Simulation summary

r2SCAN on HSE06 geometries gives a Ti-on-Hf substitution in baddeleyite-type hafnium oxide (charge -2, spin 1, about C1 symmetry, nucleus: O with 3 Hf at 2.10 to 2.18 Å and 1 Ti at 2.25 Å, 2.25 Å from the atom with the most spin) a net spin on the atom (in its Voronoi cell) of 0.039 electrons.
hybrid DFT (HSE06) gives an O vacancy defect in HZO (Pc) (polar orthorhombic phase, Hf and Zr in alternate (001) planes, charge +1, spin 1/2, on the O site with 1 Hf and 2 Zr at a mean 2.11 Å, about C1 symmetry, nucleus: Hf with 7 O at 2.04 to 2.27 Å, 6.48 Å from the atom with the most spin) a net spin on the atom (in its Voronoi cell) of 0.004 electrons and a net d spin on the atom (in its PAW sphere) of 0.003 electrons.
PBEsol on HSE06 geometries predicts that the N–N complex (N_{i}–N_{i}) in 4H-silicon carbide (4H polytype, charge +1, spin 1/2, about C1 symmetry, nucleus: Si with 4 C at 1.85 to 1.90 Å, 2.77 Å from the atom with the most spin) (remark: this charge is never the stable one) has a net spin on the atom (in its Voronoi cell) of 0.059 electrons.
DD-PBE0 on HSE06 geometries predicts that interstitial O in rutile tin dioxide (P4_2/mnm) (charge +1, spin 1/2, about C1 symmetry, nucleus: Sn with 6 O at 1.96 to 2.11 Å, 2.11 Å from the atom with the most spin) has a net spin on the atom (in its Voronoi cell) of 0.000 electrons.
PBEsol on HSE06 geometries gives the B–Al complex (B_{Si}–Al_{Si}) in c-silicon (charge -1, spin 1/2, about C3v symmetry, nucleus: Si with 4 Si at 2.36 to 2.37 Å, 6.44 Å from the atom with the most spin, mean of 3 alike) (remark: probably depends on the cell's size) a net spin on the atom (in its Voronoi cell) of 0.010 electrons.
r2SCAN on HSE06 geometries predicts that a Zn-on-Si substitution in alpha-quartz silica (P3_221) (charge -1, spin 1/2, about C2 symmetry, nucleus: Si with 4 O at 1.58 to 1.63 Å, 1.58 Å from the atom with the most spin, mean of 2 alike) has a net spin on the atom (in its Voronoi cell) of 0.000 electrons.
hybrid DFT (HSE06) gives C on N's site next to P on Si's site in β-Si3N4 (P63/m) (charge +1, spin 1/2, on the N site with 3 Si at a mean 1.73 Å, about Cs symmetry, nucleus: Si with 4 N at 1.73 to 1.75 Å, 3.4 Å from the atom with the most spin, mean of 2 alike) a net spin on the atom (in its Voronoi cell) of 0.000 electrons.
PBEsol on HSE06 geometries predicts that a Fe-on-Ga substitution in IGZO (P2/m) (Ga and Zn ordered in rows, charge +1, spin 2, about Cs symmetry, nucleus: Ga with 5 O at 1.87 to 2.15 Å, 3.32 Å from the atom with the most spin, mean of 2 alike) has a net spin on the atom (in its Voronoi cell) of 0.008 electrons.
PBEsol on HSE06 geometries predicts that a N-on-O substitution in zircon-type hafnium silicate (charge +2, spin 1/2, about C1 symmetry, nucleus: Si with 4 O at 1.60 to 1.77 Å, 2.57 Å from the atom with the most spin) (remark: a lower, rearranged state exists) has a net spin on the atom (in its Voronoi cell) of 0.012 electrons.
hybrid DFT (HSE06) gives a Zr vacancy defect in zirconium silicate (I4_1/amd) (charge -3, spin 1/2, about Cs symmetry, nucleus: Si with 4 O at 1.58 to 1.66 Å, 3.24 Å from the atom with the most spin) (remark: this charge is never the stable one; the state is in doubt) a net spin on the atom (in its Voronoi cell) of 0.000 electrons.
DD-PBE0 on HSE06 geometries gives C on O's site in hexagonal La2O3 (P-3m1) (charge -1, spin 1/2, on the O site with 6 La at a mean 2.73 Å, about D3d symmetry, nucleus: La with 6 O at 2.39 to 2.78 Å and 1 C at 2.73 Å, 2.73 Å from the atom with the most spin, mean of 6 alike) a net spin on the atom (in its Voronoi cell) of 0.021 electrons.
PBEsol on HSE06 geometries gives an Al-on-Si substitution in sinoite (disilicon dinitride oxide) (charge 0, spin 1/2, about C1 symmetry, nucleus: Si with 1 O at 1.61 Å and 3 N at 1.71 to 1.76 Å, 1.76 Å from the atom with the most spin, mean of 2 alike) a net spin on the atom (in its Voronoi cell) of -0.001 electrons.
hybrid DFT (HSE06) gives an O vacancy defect in monoclinic zirconia (charge -1, spin 1/2, on the O site with 4 Zr at a mean 2.21 Å, about C1 symmetry, nucleus: Zr with 6 O at 2.10 to 2.29 Å, with the most spin) a net spin on the atom (in its Voronoi cell) of 0.295 electrons, a net s spin on the atom (in its PAW sphere) of 0.018 electrons, a net p spin on the atom (in its PAW sphere) of 0.001 electrons, a net d spin on the atom (in its PAW sphere) of 0.182 electrons and a net f spin on the atom (in its PAW sphere) of 0.001 electrons.
PBEsol on HSE06 geometries gives Ti on Ga's site next to a vacancy of Ga in β-Ga2O3 (C2/m) (charge 0, spin 1, on the Ga site with 4 O at a mean 1.84 Å and the Ga site with 4 O at a mean 1.84 Å, about C2h symmetry, nucleus: Ti with 6 O at 1.96 to 1.97 Å, part of the defect, 3.71 Å from the atom with the most spin) a net spin on the atom (in its Voronoi cell) of -0.003 electrons.
PBEsol on HSE06 geometries predicts that the vacancy–F complex (Vac_{Zn}–F_{O}) in wurtzite zinc oxide (charge 0, spin 1/2, about C1 symmetry, nucleus: F with 3 Zn at 2.04 to 2.06 Å, part of the defect, 3.65 Å from the atom with the most spin) has a net spin on the atom (in its Voronoi cell) of 0.000 electrons.
DD-PBE0 on HSE06 geometries gives a Fe-on-In substitution in cubic indium oxide (charge 0, spin 5/2, on the In site with 6 O at a mean 2.19 Å, about C2 symmetry, nucleus: Fe with 6 O at 2.02 to 2.16 Å, part of the defect and with the most spin) a net spin on the atom (in its Voronoi cell) of 4.301 electrons.